Computed values

| compound | case | method | remark | quadrupole coupling C_Q of ¹⁷O [MHz] | field-gradient asymmetry η |
|---|---|---|---|---|---|
| low-density amorphous InGaZnO4 (4.75 g/cm³) | O atom (neighbours Ga at 1.92 Å (which has 4 O), In at 2.04 Å (5 O), In at 2.08 Å (4 O); 2.49 Å from the defect) at an O vacancy holding one H (charge -1; as H on metal; the missing O was bonded to 1 In, 1 Ga and 2 Zn; nearest metals Zn at 1.7 Å, Ga at 2.0 Å, Zn at 2.3 Å, In at 2.5 Å and Zn at 3.2 Å) | LAK on r2SCAN geometries | such values missed their lab check; a learned potential made the glass; it may ionize in a larger cell; metals trap two of the electrons, and in HSE06 such forms are almost never as stable as charge +1 | 4.85 | 0.15 |